Crystal & Space group & System & Theory & Remark & Result \\
\hline
the reaction N2H4* → 2 NH2* on Ru(10-15) precovered with 1.2 dmpd per nm² & - & 1.69 nm² cell, dmpd: 2,4-dimethylpentadienyl & rev-vdW-DF2 & this method missed its lab check on clean surfaces' barriers & energy barrier for the surface reaction from the adsorbed initial state 0.40 eV; E$_{TS}$ − E(separately adsorbed products) 2.82 eV \\
aminated monoclinic HfO$_2$(001) (bridging NH$_2$: 3.8 nm⁻², bridging OH: 3.8 nm⁻²) & - & F atom (bonded to 2 Hf of the surface) of reacted HF (split into F (on Hf) and H (on N)), coverage 0.95 per nm² & r²SCAN ΔSCF on r²SCAN+rVV10 geometries & not checked against measurements; the surface is metastable, as it has a lower form; other products may be lower & E$_B$(F 1s) − E$_B$(F 1s, F bonded to H in HF gas) -4.99 eV; F 1s binding-energy shift excluding final-state relaxation, relative to F bound to H in gaseous HF -1.35 eV; core-hole screening part of the F 1s CLS relative to F bonded to H in an isolated HF molecule -3.64 eV \\
wurtzite ZnO:Sn with 2.08% cation-site substitution and 2.08% of cation sites vacant for charge compensation & - & stress-free, one quasi-random Zn46SnO48 cell & DFT-LDA & not checked against measurements; the gap is narrow, which makes responses unsure & stiffened longitudinal acoustic velocity along c 6.23 km s⁻¹ \\
Ru(C2H5C5H4)2 on clean tantalum (110) & - & coverage 0.81 per nm², intact & rev-vdW-DF2 & the same calculation in r2SCAN+rVV10 missed its lab check; partly dissociated, with a bond stretched by over 18%; at best metastable, as a reacted form is lower in r2SCAN+rVV10 & adsorption energy E$_{ads}$ (negative = exothermic) -3.51 eV \\
Hf adatom on bare TiC(100) & - & - & r²SCAN+rVV10 & - & shortest distance to an C atom at the most stable adsorption site 2.12 angstrom; h$_{ad}$ at the global-minimum site (zero at the clean surface's outermost atom) 1.85 angstrom; Bader charge at the preferred adsorption site 1.15 e; abs(μ$_{spin}$) on the adatom (Hirshfeld, lowest site) 0.91 μ_B \\
gas-phase oxidative-addition pathway from CoCl$_2$ + HI to CoHCl$_2$I & - & - & ωB97X-D3(BJ) & spin-contaminated; a species has a lower, rearranged form & entropy change of the reaction at 298 K and 1 bar -111.0 J/(mol K); zero-point energy correction to the reaction enthalpy 3.1 kJ/mol \\
bare (10$\bar{1}$0)-oriented β-Si$_3$N$_4$ surface & - & surface Si atom (bonded to 3 N, and to Br of the adsorbate; 0.4 Å above the adsorbate-free surface's top heavy atom) beside reacted HBr (split into Br (on Si) and H (on N)), coverage 0.76 per nm² & PBEsol ΔSCF on r²SCAN+rVV10 geometries & its lab check passed, but had no case like this; other products may be lower & Si 2p3/2 BE (vs. E$_{vac}$ of the adsorbate-free surface, one-point calibration to experiment) 107.87 eV; Si 2p3/2 relative binding energy (substrate line set to zero) 0.60 eV \\
non-crystalline LaAlO$_3$ & - & one N2 molecule, at one cell's bottleneck, in a ring of 2 Al, 2 La and 4 O atoms, centred 1.54 Å from the nearest atom of the undisturbed glass, closest contact N to O 2.32 Å & r²SCAN+rVV10 & not checked against measurements; a learned potential made the glass; bonds of the glass change; a lower path may be missing & bottleneck energy of the easiest permeation path through the glass, relative to the permeant in vacuum 3.11 eV; diffusion activation energy E$_D$ (maximum along the most favourable pathway through the glass, measured from the most stable site) 2.50 eV; ΔE$_{ZPE}$ for the barrier to permeation 0.06 eV \\
transition state for the gas-phase protolysis reaction ReCl$_5$ + N$_2$H$_4$ → Re(NH$_2$NH)Cl$_4$ + HCl & - & triplet path & ωB97X-D3(BJ) & - & interatomic distance R(Re-Cl) of the cleaving bond 2.57 angstrom; Mayer bond index of the breaking Re···Cl bond 0.53; interatomic distance R(H-N) of the cleaving bond 1.31 angstrom; Mayer bond index of the breaking H···N bond 0.34; r_Re–N (forming bond) 2.07 angstrom; Mayer bond index for the forming Re-N bond 1.37 \\
(0001)-oriented wurtzite-type Al$_{0.67}$Sc$_{0.33}$N between Co(0001) electrodes at zero bias & - & 8 cation planes thick, ordered alloy with zigzag chains of the rarer cation, hcp Co strained to fit the film, abrupt single-domain model, at the interface that the polarization points away from & r²SCAN+rVV10 & not checked against measurements; an electrode reconstructed & surface density of contacts between the film's N and the electrode's Co 18.1 per nm²; closest N(film)···Co(electrode) contact 1.94 angstrom; mean contact distance d(N_film–Co_electrode) 2.15 angstrom; surface density of contacts between the film's Al and the electrode's Co 15.7 per nm²; closest Al(film)···Co(electrode) contact 2.60 angstrom; mean contact distance d(Al_film–Co_electrode) 2.78 angstrom \\
decomposition of adsorbed RhH(PF$_3$)$_4$ to adsorbed RhH(PF$_3$)$_3$ and adsorbed PF$_3$ on Rh(111) with 7.6 preadsorbed H atoms per nm² & - & 1.57 nm² cell & harmonic transition-state theory on optB88-vdW//rev-vdW-DF2 & the same calculation in rev-vdW-DF2 missed its lab check on clean surfaces' barriers; may be too fast, as any rise to the separated fragments isn't counted & base-10 logarithm of the forward reaction rate constant in s⁻¹ at 200 °C 12.4; base-10 logarithm of the forward reaction rate constant in s⁻¹ at 300 °C 12.4; base-10 logarithm of the forward reaction rate constant in s⁻¹ at 400 °C 12.4; common logarithm of the reaction probability per surface collision from the gas phase at 300 °C, layer blocking not included 0.0 \\
Nb$_3$B$_4$ & Immm & - & r²SCAN with spin–orbit coupling & not checked against measurements & Fermi surface area (both spin channels included) 28.9 Å⁻²; ⟨v$_F$⟩ 7.25 ×10⁵ m/s; electronic density of states at the Fermi energy, N(E$_F$) 0.277 states/(eV atom) \\
α-Al$_2$O$_3$ & - & substitutional Zr on the Al site complexed with substitutional C on the O site, charge 0, spin 1/2, about C1 symmetry, nucleus: O with 4 Al at 1.86 to 1.97 Å, 2.63 Å from the atom with the most spin & r²SCAN on HSE06 geometries & in a test radical the isotropic part was over 25% off the all-electron value & ¹⁷O isotropic hyperfine coupling constant -24.5 MHz; ¹⁷O dipolar hyperfine coupling T (A∥ = a$_{iso}$ + 2T) -5.54 MHz \\
wurtzite ZnO & - & substitutional Cr on the Zn site, charge +1, 3 unpaired electrons, no free-carrier scattering, 1e20 defects/cm³ & r²SCAN + T-matrix and Boltzmann transport & this method missed its lab check on dopants that give free carriers; leaves out scattering by the defect's spin or reorientation; the longest shear waves are probably too slow & ⟨τ$_{ph}$-def⁻¹⟩ at 0.5 THz (mass difference only) 0.00051 ns⁻¹; ⟨τ$_{ph}$-def⁻¹⟩ at 1 THz (mass difference only) 0.0077 ns⁻¹ \\
rock-salt MgO & - & substitutional Sc on the Mg site complexed with substitutional Li on the Mg site, charge +1, spin 1/2, about Cs symmetry, nucleus: Mg with 6 O at 2.01 to 2.21 Å, 2.21 Å from the atom with the most spin & PBEsol on HSE06 geometries & HSE06, which gave the structure, may spread the hole too far & ²⁵Mg NQCC 1.65 MHz; spin-up minus spin-down electron count in the atom's Voronoi cell 0.003 electrons \\
Ag adatom on Au(111) & - & - & transition-state theory on PBEsol with r²SCAN+rVV10's prefactor & the same calculation in r2SCAN+rVV10 missed its lab check on barriers & surface-diffusion hop rate per path, lowest-barrier direction, 25 °C 3.2e+10 s⁻¹; surface-diffusion hop rate per path, lowest-barrier direction, 100 °C 7e+10 s⁻¹ \\
a shorted capacitor of wurtzite GaN (0001) between V(110) electrodes & - & 8 cation planes thick, bcc V strained to fit the film, single domain & RPBE on r²SCAN+rVV10 geometries & the same calculation in HSE06 missed its lab check; an interface reacted; a band edge is near the Fermi level in r2SCAN+rVV10, so carriers may spill into the film; in GaN, electron barriers came out too high and hole barriers too low & electron barrier height for polarization directed away from the interface -0.11 eV; E$_C$ − E$_F$ at the interface that the polarisation points towards 0.97 eV; hole barrier height for polarization directed away from the interface 2.09 eV; φ$_{Bp}$ at the interface where P points from the film into the electrode 1.02 eV \\
distorted cubic TaN(100) without adsorbates & - & surface Ta atom (bonded to 5 N, and to N of the adsorbate; 0.6 Å below the adsorbate-free surface's top heavy atom) beside intact adsorbed pyrrole, coverage 0.65 per nm² & r²SCAN+rVV10 & the thin slab distorts; the surface is metastable, as it has a lower form & d$_{min}$(Ta–N) 2.20 angstrom; longest Ta–N bond length 2.29 angstrom; r(Ta_surf–N_ads) 2.27 angstrom \\
GeTe & R3m & polar rhombohedral structure, in compression along [0001], other stresses relaxed & RPBE & past the first instability in r2SCAN & σ$_{true}$ (compression positive) at compressive strain ε = 8% 2.24 GPa; σ$_{true}$ (compression positive) at compressive strain ε = 10% 3.06 GPa; σ$_{true}$ (compression positive) at compressive strain ε = 12% 3.92 GPa; σ$_{true}$ (compression positive) at compressive strain ε = 14% 4.59 GPa; σ$_{true}$ (compression positive) at compressive strain ε = 16% 5.04 GPa; σ$_{true}$ (compression positive) at compressive strain ε = 18% 5.41 GPa \\
zinc-blende ZnS & F-43m & P on S's site, net spin 0 μB at charge +1 and 1 μB at charge 0 & DD-r²SCAN + one-dimensional multiphonon theory with HSE06 coupling & a lower electronic state was found; one vibration describes it poorly; such values missed their lab check badly, and real capture can be far faster & direct multiphonon hole capture cross-section at room temperature, charge state 0 1.2e-14 cm² \\
amorphous Ga-Zn oxide (Ga:Zn = 2:1) & - & O atom (bonded to 1 Ga and 2 Zn; 3.29 Å from the defect) at interstitial H (charge -1; as a hydroxyl; nearest metals Ga at 2.4 Å, Zn at 2.6 Å, Zn at 2.7 Å, Zn at 3.1 Å and Ga at 3.2 Å) & HSE06 on r²SCAN geometries & such values missed their lab check; a learned potential made the glass; metals trap two of the electrons & ¹⁷O quadrupole coupling constant (C_Q) 5.21 MHz \\
(2×1) Si(001) with Cl termination everywhere else & - & band of the Si-Si stretch of SiH bonded to two Cl and Si (mixed with the motion of the slab's own bonds; symmetric Si-Cl stretch of Cl bonded to Si; one mode per cell) at the reacting site after the step SiHCl3(g) → SiHCl2* + Cl* (at the two atoms of one dimer (bare Si and bare Si)), 2.4 nm² cell & r²SCAN+rVV10 & not checked against measurements; the product may have lower forms; less sure, as it couples to atoms that were held & absolute IR intensity A per cell (E-field perpendicular to the surface) 1.7 km/mol \\
a-InGaZnO (In:Ga:Zn = 1:4:1) & - & Ga atom (bonded to 4 O; 3.10 Å from the defect) at interstitial H (charge +1; as a hydroxyl; nearest metals Ga at 2.3 Å, Ga at 2.4 Å, Zn at 2.5 Å, Zn at 2.6 Å and Ga at 3.1 Å) & LAK on r²SCAN geometries & such values missed their lab check; a learned potential made the glass & nuclear quadrupole coupling constant C_Q of ⁷¹Ga -18.5 MHz \\
gaseous RhF3 & - & name: rhodium trifluoride & G0W0@ωB97X-D3(BJ)//ωB97X-D3(BJ) & not checked against measurements & electron binding energy of occupied level 7, numbered downward from the highest with degenerate levels taken together 14.1 eV; electron binding energy of occupied level 8, numbered downward from the highest with degenerate levels taken together 15.0 eV; electron binding energy of occupied level 9, numbered downward from the highest with degenerate levels taken together 15.5 eV; electron binding energy of occupied level 10, numbered downward from the highest with degenerate levels taken together 15.7 eV; electron binding energy of occupied level 11, numbered downward from the highest with degenerate levels taken together 16.0 eV; electron binding energy of occupied level 12, numbered downward from the highest with degenerate levels taken together 16.5 eV \\
Zn_6 on clean TiN(100) & - & lowest heaped or upright form & r²SCAN+rVV10 & - & shortest Zn-Zn internuclear distance in the cluster 2.43 angstrom; shortest distance to a surface N atom 2.10 angstrom; total Bader charge of the cluster -0.34 e; m$_s$ of the cluster (Hirshfeld, net) 0.0 μ_B; cluster/support interaction energy with the isolated cluster kept at its adsorbed geometry (positive for attraction) 4.26 eV \\
an extra Ga atom in amorphous Ru50Ti50 & - & relaxed from the largest voids, mean over sites & r2SCAN meta-GGA & a learned potential made the glass & Bader partial charge of gallium at rest, not at the saddle point -0.27 e; Bader volume of Ga at its equilibrium site 14.8 Å3; magnetic moment of Ga at rest 0 μ_B; distance from Ga to its nearest neighbor at rest 2.51 angstrom \\
the reaction AlH3(N(CH3)3)* → AlH3* + N(CH3)3* on Al-terminated θ-CuAl2(001) precovered with 6.2 I per nm² & - & 1.46 nm² cell & RPBE//rev-vdW-DF2 & the layer rearranges into a higher form than its reference, and a lower one may exist; the surface itself rearranges; no saddle, and the path may rise further; the reactant is unbound in this method, so this means little & E$_{max}$(proposed path) − E(adsorbed reactant) 0.43 eV \\
low-density amorphous structure of InGaZnO$_4$ at 5.53 grams per cubic centimetre & - & O atom (bonded to 2 In and 1 Ga; 2.59 Å from the defect) at interstitial H (charge +1; as a hydroxyl; nearest metals In at 2.5 Å, In at 2.6 Å, Ga at 2.9 Å, In at 3.2 Å and In at 3.5 Å) & r2SCAN meta-GGA & not checked against measurements; a learned potential made the glass; without the cell's charged background, about 0.2 eV higher per unit of positive charge; with the core hole its sign may differ & O 1s binding energy shift in the initial-state approximation, relative to the O mean in the pristine film -0.15 eV; initial-state contribution to the O 1s binding energy shift, referenced to the same atom with no defect present 0.12 eV \\
4H-SiC & - & substitutional Cl on the C site complexed with substitutional B on the Si site, 4H polytype, charge +1, spin 1/2, on the hexagonal site of C and the quasi-cubic site of Si, about C1 symmetry, nucleus: C with 4 Si at 1.88 to 1.90 Å, 4.4 Å from the atom with the most spin & r²SCAN on HSE06 geometries & - & spin-up minus spin-down electron count in the atom's Voronoi cell 0.016 electrons \\
ordered Hf$_{0.5}$Zr$_{0.5}$O$_2$ & Pc & substitutional Ag on the Hf site, net spin 1 μB at charge 0 and 0 μB at charge -1 & DD-r²SCAN & the host also self-traps holes; such values missed their lab check & vertical optical emission energy, defect to valence band, charge -1 before capture 0.52 eV; vertical photoionization energy for hole emission from charge state 0 2.84 eV \\
amorphous Y2Si2O7 & - & one triplet O2 molecule, at one cell's lowest site, centred 2.44 Å from the nearest atom of the undisturbed glass, closest contact O to Y 2.51 Å & rev-vdW-DF2 on r²SCAN+rVV10 geometries & not checked against measurements; a learned potential made the glass; the search can miss sites where the gas takes an electron or reacts & ΔE$_{sol}$ (free gas → dissolved state, negative if exothermic) 0.34 eV \\
gas-phase dissociative ionization e⁻ + Rh(iPr-amd)(C2H4) → Rh(C2H4)⁺ + iPr-amd + 2 e⁻ & - & iPr-amd: N,N'-diisopropylacetamidinato & ωB97M-V//ωB97X-D3(BJ) & not checked against measurements & thermodynamic threshold energy at 0 K 10.16 eV \\